crystal, symmetry, system, functional, remark, highest Γ-point phonon frequency [1/cm]
MgHg6Se6Te, R3m, -, PBEsol, without LO-TO splitting, 298
BaSrW2O8, "I-4, tetragonal", -, r2SCAN, without LO-TO splitting, 939
CdZn4STe4, "I-4, tetragonal", -, Stillinger-Weber (force field), without LO-TO splitting, 408
LiScCuAl, "F-43m, cubic", using the LiScAuAl cell parameters, PBEsol, without LO-TO splitting, 383
Cr3Si-type Mo3Al, -, -, PBEsol, without LO-TO splitting, 353
AgHg2GaSe2S2, "Cm, monoclinic", -, r2SCAN, without LO-TO splitting, 341
VAu7, Fm-3m, -, r2SCAN, without LO-TO splitting, 173
InAl3P3As, "P3m1, trigonal", using the InAl3P3Sb cell parameters, PET-OMat-S (machine-learned potential), without LO-TO splitting, 411
CuTe2S, "Cm, monoclinic", -, PBEsol, without LO-TO splitting, 286
Fr2MgTe2, "Ibam, orthorhombic", -, PBEsol, without LO-TO splitting, 271
Mg4CuGa, I422, +1.5% biaxial strain in the (100) plane, r2SCAN, without LO-TO splitting, 274
AuO2F6, "P-1, triclinic", external pressure of 2 GPa, r2SCAN+D3(BJ), without LO-TO splitting, 1823
TaVPd10, C2/m, -, PET-OMat-S (machine-learned potential), without LO-TO splitting, 226
Hf3Si2, "P4/mbm, tetragonal", (001) in-plane biaxial strain of -1%, PET-OMat-S (machine-learned potential), without LO-TO splitting, 421
Nb2WB6, "R-3m, rhombohedral", -, r2SCAN, without LO-TO splitting, 840
Al2B3N4As, "Imm2, orthorhombic", -, PBEsol, without LO-TO splitting, 956
NbBrCl, "P3m1, trigonal", using the VBrCl cell parameters, HSE06+D3(BJ), "doubtful: a missing or small moment may come from starting with too little spin, or none; without LO-TO splitting", 269
AuTeH, "P-1, triclinic", -, rVV10, without LO-TO splitting, 4179
ε-Cu3Sn, "Pmmn, orthorhombic", -, HISS, without LO-TO splitting, 211
GaAl3As3Sb, "Cm, monoclinic", -, PBEsol, without LO-TO splitting, 355
La2AsTe, "R-3m, rhombohedral", (11-20) in-plane biaxial strain of +0.5%, HSE06, without LO-TO splitting, 174
MgIn2, "Cmmm, orthorhombic", -, PBEsol, without LO-TO splitting, 182
NaH3N3C3O3Cl, R3m, -1.5% biaxial strain in the (0001) plane, PBEsol, without LO-TO splitting, 3099
rock-salt TiN, "Fm-3m, cubic", (111) in-plane biaxial strain of +2%, HSE06, without LO-TO splitting, 526
Hf3Te2, "I4/mmm, tetragonal", "+4.5% uniaxial deformation along [100], cell otherwise fixed", rVV10, without LO-TO splitting, 166
AcAg2BS4, I222, -, r2SCAN, without LO-TO splitting, 616
CdTlAs3O6, "R3, rhombohedral", -, r2SCAN, without LO-TO splitting, 813
Cs2ThBr5I, "I4mm, tetragonal", -, PET-MAD-S 1.6 (machine-learned potential), without LO-TO splitting, 180
TaSe2, "R-3m, rhombohedral", -, LDA, without LO-TO splitting, 271
W2VSi6, "C222, orthorhombic", -, PET-OMat-S (machine-learned potential), without LO-TO splitting, 441
CsRb3K2As2, P3m1, at 1 GPa, PBEsol, without LO-TO splitting, 140
Ag3Al5, Cmm2, -, PBEsol, without LO-TO splitting, 312